Relaxed structures from a DFT study of NH2NH adsorbed on Mo(110) precovered with 5.3 I per nm²

They can include metastable forms and reference structures, such as a clean host or a free molecule. Learned potentials proposed many of the starting structures, and made any amorphous part.

A slab (H3I6Mo64N2), relaxed in rev-vdW-DF2 with the first 32 atoms held:
75
Lattice="10.9074 0 0 -3.6358 10.2836 0 0 0 22.5" pbc="T T F"
Mo 0 0 6
Mo 2.727 0 6
Mo 5.454 0 6
Mo 8.181 0 6
Mo -0.909 2.571 6
Mo 1.818 2.571 6
Mo 4.545 2.571 6
Mo 7.272 2.571 6
Mo -1.818 5.142 6
Mo 0.909 5.142 6
Mo 3.636 5.142 6
Mo 6.363 5.142 6
Mo -2.727 7.713 6
Mo 0 7.713 6
Mo 2.727 7.713 6
Mo 5.454 7.713 6
Mo 0.909 1.285 8.226
Mo 3.636 1.285 8.226
Mo 6.363 1.285 8.226
Mo 9.089 1.285 8.226
Mo 0 3.856 8.226
Mo 2.727 3.856 8.226
Mo 5.454 3.856 8.226
Mo 8.181 3.856 8.226
Mo -0.909 6.427 8.226
Mo 1.818 6.427 8.226
Mo 4.545 6.427 8.226
Mo 7.272 6.427 8.226
Mo -1.818 8.998 8.226
Mo 0.909 8.998 8.226
Mo 3.636 8.998 8.226
Mo 6.363 8.998 8.226
Mo -0.002 0.007 10.445
Mo 9.985 2.568 10.43
Mo -1.806 5.149 10.415
Mo 0.905 5.146 10.447
Mo 2.723 7.726 10.446
Mo -0.908 10.269 10.441
Mo 5.453 0.008 10.48
Mo 1.832 2.575 10.457
Mo 4.532 2.578 10.5
Mo 7.27 2.59 10.451
Mo 3.649 5.119 10.481
Mo 6.374 5.135 10.467
Mo -0.009 7.718 10.476
Mo 5.456 7.709 10.453
Mo 8.171 7.709 10.48
Mo 4.559 10.277 10.468
Mo -0.034 3.893 12.543
Mo 0.932 1.258 12.587
Mo 3.605 1.28 12.642
Mo 6.371 1.259 12.636
Mo 9.053 1.316 12.586
Mo 8.19 3.846 12.63
Mo 1.854 6.416 12.586
Mo 7.34 6.377 12.578
Mo 4.539 6.472 12.607
Mo -1.849 9.037 12.592
Mo 3.661 8.967 12.591
Mo 2.708 3.908 12.706
Mo -0.902 6.461 12.67
Mo 0.897 9.01 12.724
Mo 6.369 9.015 12.729
Mo 5.437 3.756 12.763
N 3.976 3.461 14.347
N 3.781 2.087 14.767
I 5.975 7.151 14.934
I 10.414 0.669 14.966
I 1.068 4.904 14.951
I -0.919 8.176 15.038
I 2.632 9.79 15.021
I 7.2 3.447 15.173
H 3.983 4.086 15.165
H 4.593 1.747 15.308
H 2.927 2.013 15.341

A slab (H3I6Mo64N2), relaxed in rev-vdW-DF2 with the first 32 atoms held:
75
Lattice="10.9074 0 0 -3.6358 10.2836 0 0 0 22.5" pbc="T T F"
Mo 0 0 6
Mo 2.727 0 6
Mo 5.454 0 6
Mo 8.181 0 6
Mo -0.909 2.571 6
Mo 1.818 2.571 6
Mo 4.545 2.571 6
Mo 7.272 2.571 6
Mo -1.818 5.142 6
Mo 0.909 5.142 6
Mo 3.636 5.142 6
Mo 6.363 5.142 6
Mo -2.727 7.713 6
Mo 0 7.713 6
Mo 2.727 7.713 6
Mo 5.454 7.713 6
Mo 0.909 1.285 8.226
Mo 3.636 1.285 8.226
Mo 6.363 1.285 8.226
Mo 9.089 1.285 8.226
Mo 0 3.856 8.226
Mo 2.727 3.856 8.226
Mo 5.454 3.856 8.226
Mo 8.181 3.856 8.226
Mo -0.909 6.427 8.226
Mo 1.818 6.427 8.226
Mo 4.545 6.427 8.226
Mo 7.272 6.427 8.226
Mo -1.818 8.998 8.226
Mo 0.909 8.998 8.226
Mo 3.636 8.998 8.226
Mo 6.363 8.998 8.226
Mo -0.887 2.562 10.444
Mo 4.532 2.58 10.416
Mo 3.635 5.144 10.436
Mo 6.358 5.138 10.449
Mo -3.628 10.265 10.439
Mo 4.546 10.282 10.449
Mo 1.804 2.578 10.485
Mo 7.274 2.572 10.465
Mo -1.818 5.144 10.477
Mo 0.903 5.138 10.49
Mo -0.004 7.721 10.463
Mo 2.726 7.701 10.465
Mo 5.449 7.71 10.479
Mo 8.172 7.719 10.469
Mo -0.909 10.282 10.453
Mo 1.835 10.275 10.468
Mo 3.653 1.246 12.601
Mo 9.101 1.246 12.612
Mo 0.924 1.323 12.631
Mo 6.307 1.319 12.568
Mo 2.785 3.796 12.634
Mo 8.257 3.814 12.576
Mo 5.411 3.873 12.63
Mo 4.57 6.402 12.582
Mo -0.929 6.459 12.588
Mo 0.95 8.974 12.603
Mo 6.344 9.032 12.569
Mo 1.813 6.432 12.659
Mo 7.262 6.408 12.728
Mo -1.814 9.05 12.718
Mo 3.62 9.001 12.739
Mo -0.037 3.843 12.781
N 0.863 2.62 14.348
N 2.129 3.225 14.737
I 7.664 0.619 14.949
I 6.857 4.465 14.948
I 3.414 7.096 15.006
I 7.434 8.275 14.987
I -0.023 10.009 15.027
H 0.281 2.443 15.178
H 2.733 2.543 15.218
I -0.271 5.641 15.156
H 1.948 4.035 15.356

A slab (H3I6Mo64N2), relaxed in rev-vdW-DF2 with the first 32 atoms held:
75
Lattice="10.9074 0 0 -3.6358 10.2836 0 0 0 22.5" pbc="T T F"
Mo 0 0 6
Mo 2.727 0 6
Mo 5.454 0 6
Mo 8.181 0 6
Mo -0.909 2.571 6
Mo 1.818 2.571 6
Mo 4.545 2.571 6
Mo 7.272 2.571 6
Mo -1.818 5.142 6
Mo 0.909 5.142 6
Mo 3.636 5.142 6
Mo 6.363 5.142 6
Mo -2.727 7.713 6
Mo 0 7.713 6
Mo 2.727 7.713 6
Mo 5.454 7.713 6
Mo 0.909 1.285 8.226
Mo 3.636 1.285 8.226
Mo 6.363 1.285 8.226
Mo 9.089 1.285 8.226
Mo 0 3.856 8.226
Mo 2.727 3.856 8.226
Mo 5.454 3.856 8.226
Mo 8.181 3.856 8.226
Mo -0.909 6.427 8.226
Mo 1.818 6.427 8.226
Mo 4.545 6.427 8.226
Mo 7.272 6.427 8.226
Mo -1.818 8.998 8.226
Mo 0.909 8.998 8.226
Mo 3.636 8.998 8.226
Mo 6.363 8.998 8.226
Mo 4.559 2.561 10.402
Mo 9.985 2.569 10.425
Mo -2.713 7.72 10.442
Mo 1.804 10.274 10.419
Mo -0.001 0.003 10.488
Mo 2.728 0.004 10.454
Mo 8.194 0.006 10.475
Mo 1.821 2.569 10.482
Mo 7.272 2.572 10.458
Mo 0.907 5.137 10.463
Mo 3.641 5.125 10.489
Mo 6.346 5.137 10.506
Mo -1.825 5.16 10.457
Mo -0.002 7.712 10.464
Mo 2.721 7.723 10.456
Mo 5.473 7.701 10.459
Mo 6.305 1.313 12.529
Mo 0.828 1.334 12.578
Mo 3.681 1.293 12.633
Mo 2.872 3.816 12.607
Mo 8.305 3.772 12.564
Mo -0.008 3.873 12.647
Mo -0.907 6.406 12.581
Mo 4.448 6.517 12.583
Mo 6.38 8.934 12.625
Mo 0.888 9.01 12.569
Mo 3.617 8.996 12.625
Mo 1.784 6.429 12.727
Mo -1.817 8.988 12.697
Mo 9.1 1.239 12.752
Mo 5.492 3.912 12.815
Mo 7.24 6.434 12.771
N 5.97 5.453 14.319
N 4.854 6.27 14.743
I 2.248 0.652 14.935
I 7.17 2.53 14.908
I 1.481 4.516 14.965
I -2.002 7.099 15.037
I 2.051 8.378 15.01
H 6.52 5.159 15.139
H 5.167 7.116 15.246
I 5.815 9.86 15.19
H 4.182 5.729 15.305

A slab (H3I6Mo64N2), relaxed in rev-vdW-DF2 with the first 32 atoms held:
75
Lattice="10.9074 0 0 -3.6358 10.2836 0 0 0 22.5" pbc="T T F"
Mo 0 0 6
Mo 2.727 0 6
Mo 5.454 0 6
Mo 8.181 0 6
Mo -0.909 2.571 6
Mo 1.818 2.571 6
Mo 4.545 2.571 6
Mo 7.272 2.571 6
Mo -1.818 5.142 6
Mo 0.909 5.142 6
Mo 3.636 5.142 6
Mo 6.363 5.142 6
Mo -2.727 7.713 6
Mo 0 7.713 6
Mo 2.727 7.713 6
Mo 5.454 7.713 6
Mo 0.909 1.285 8.226
Mo 3.636 1.285 8.226
Mo 6.363 1.285 8.226
Mo 9.089 1.285 8.226
Mo 0 3.856 8.226
Mo 2.727 3.856 8.226
Mo 5.454 3.856 8.226
Mo 8.181 3.856 8.226
Mo -0.909 6.427 8.226
Mo 1.818 6.427 8.226
Mo 4.545 6.427 8.226
Mo 7.272 6.427 8.226
Mo -1.818 8.998 8.226
Mo 0.909 8.998 8.226
Mo 3.636 8.998 8.226
Mo 6.363 8.998 8.226
Mo 1.823 2.579 10.444
Mo 7.285 2.587 10.445
Mo 0.927 5.144 10.434
Mo 3.643 5.14 10.43
Mo -2.73 7.723 10.436
Mo -0.001 7.7 10.444
Mo 4.541 10.271 10.436
Mo 0.005 0.002 10.483
Mo 5.437 0.018 10.475
Mo 4.533 2.564 10.474
Mo 9.993 2.575 10.458
Mo 6.368 5.138 10.469
Mo 9.081 5.131 10.462
Mo 2.713 7.71 10.468
Mo 5.453 7.71 10.472
Mo -0.896 10.278 10.486
Mo 0.91 1.228 12.642
Mo 6.411 1.253 12.648
Mo 9.023 1.309 12.589
Mo 0.016 3.813 12.554
Mo 5.474 3.89 12.558
Mo 1.89 6.369 12.583
Mo 7.313 6.417 12.592
Mo -0.911 6.471 12.603
Mo -1.804 8.937 12.594
Mo 3.603 9.027 12.581
Mo 3.576 1.294 12.694
Mo 2.689 3.866 12.659
Mo 8.186 3.87 12.741
Mo 4.538 6.463 12.656
Mo 6.359 8.99 12.706
Mo 0.933 9.03 12.76
N 4.45 0.236 14.335
N 5.692 0.864 14.752
I 9.765 2.768 14.922
I 6.678 4.956 14.952
I 0.589 7.067 14.959
I 4.548 8.176 15.031
I -2.791 9.735 15.039
H 3.852 0.057 15.155
H 6.277 0.207 15.292
H 5.471 1.701 15.321
I 2.995 3.132 15.29
